When Al2SeS in R3m is calculated with optB88-vdW, the mean electron mass is 0.49 electron masses.
We ran DFT (PBEsol) on ScGaAl2N4 in P-42m (+1.5% shear strain between [001] and [100]) and found that its mean electron mass is 0.31 electron masses.
We ran DFT (PBEsol) on ZnPtF6 in R-3 (+0.5% uniaxial strain along [11-20]) (remark: doubtful) and found that its mean electron mass is 2.67 electron masses.
When InAlO3 in I4/mcm is calculated with SCAN, the mean electron mass is 0.25 electron masses.
When WMo3S6Se2 in Pm (-1% uniaxial strain along [010]) is calculated with PBE+D3(BJ) (remark: doubtful), the mean electron mass is 0.64 electron masses.
When ordered Sc0.5In0.5N in P3m1 is calculated with DFT (PBE), the mean electron mass is 0.20 electron masses.
We ran DFT (PBEsol) on NaLiNb2O6 in R3 (-1.2% biaxial strain in the (0001) plane) (remark: doubtful) and found that its mean electron mass is 1.43 electron masses.
When Zn10SSe8Te in Cm (-2% biaxial strain in the (001) plane) is calculated with DFT (PBEsol), the mean electron mass is 0.10 electron masses.
We ran DFT-LDA on In2Ga3Al3N8 in Pm (+0.5% biaxial strain in the (100) plane) and found that its mean electron mass is 0.19 electron masses.
We ran r2SCAN meta-GGA on ordered MoSe1.5Te0.5 in P-6m2 (P3m1 order with 15% unlike pairs) (remark: doubtful) and found that its mean electron mass is 0.77 electron masses.
When BN (boron nitride) in P6_3/mmc is calculated with rVV10, the mean electron mass is 0.56 electron masses.
When AlGa2N3 in Cmcm is calculated with rev-vdW-DF2, the mean electron mass is 0.21 electron masses.
We ran DFT (PBEsol) on MgGeO3 in Cm (+1% uniaxial strain along [100]) (remark: doubtful: the gap is so narrow that the bands may be inverted) and found that its mean electron mass is 0.23 electron masses.
When rhombohedral aluminum carbide in R-3m (+1.6% biaxial strain in the (0001) plane) is calculated with PW91 (remark: doubtful), the mean electron mass is 0.33 electron masses.
When ScIn2GaN4 in Cm (-1.5% biaxial strain in the (001) plane, other dimensions held) is calculated with DFT (PBEsol), the mean electron mass is 0.15 electron masses.
When InGa5P3As3 in P3m1 (at 3 GPa) is calculated with DFT-LDA, the mean electron mass is 0.04 electron masses.
We ran DFT (PBEsol) on TiSi2GeO8 in P-1 (remark: doubtful) and found that its mean electron mass is 1.96 electron masses.
When ordered Si0.5Ge0.5 in Pmm2 (-1.5% biaxial strain in the (001) plane) is calculated with DFT (PBE) (remark: doubtful: the gap is so narrow that the bands may be inverted), the mean electron mass is 0.33 electron masses.
When Pb2Ge3C5 in C2 (on the lattice of Pb2Si3C5) is calculated with DFT (PBE), the mean electron mass is 0.18 electron masses.
When ordered Ge0.375Si0.625 in C2/c is calculated with PW91 (remark: doubtful), the mean electron mass is 0.27 electron masses.
We ran PBE+D3(BJ) on Sn3S4Se2 in Cm (-0.75% biaxial strain in the (001) plane) (remark: doubtful) and found that its mean electron mass is 0.34 electron masses.
When MgCd3S2Se2 in Amm2 (-2.4% biaxial strain in the (010) plane) is calculated with revPBE+D3(BJ), the mean electron mass is 0.14 electron masses.
When CaSrTi2O6 in P4mm is calculated with DFT (PBE) (remark: doubtful), the mean electron mass is 0.66 electron masses.
When Mg3N2O8 in P2_1/c (-2% uniaxial strain along [001]) is calculated with DFT (PBE), the mean electron mass is 0.51 electron masses.
We ran vdW-DF-C09 on ordered Mg0.75Zn0.25O in C2/m (-2.4% biaxial strain in the (001) plane) and found that its mean electron mass is 0.32 electron masses.
When Zn4SSe2Te in P3m1 is calculated with revPBE, the mean electron mass is 0.12 electron masses.
We ran WC on PbCdS2 in P3m1 (at 0.5 GPa) and found that its mean electron mass is 0.40 electron masses.
When ordered Hf0.5Ti0.5O2 in P-4m2 is calculated with DFT (PBE) (remark: doubtful), the mean electron mass is 1.13 electron masses.
We ran DFT (PBEsol) on In3BP4 in P-43m and found that its mean electron mass is 0.28 electron masses.
When LaYSc2O6 in P-3m1 (+3% biaxial strain in the (10-10) plane) is calculated with DFT (PBE), the mean electron mass is 0.99 electron masses.
We ran DFT (PBEsol) on TaNbO5 in P2/m (+3.38% shear strain between [010] and [100]) and found that its mean electron mass is 0.45 electron masses.
We ran DFT (PBE) on cubic perovskite calcium hafnate (at 4 GPa) and found that its mean electron mass is 0.51 electron masses.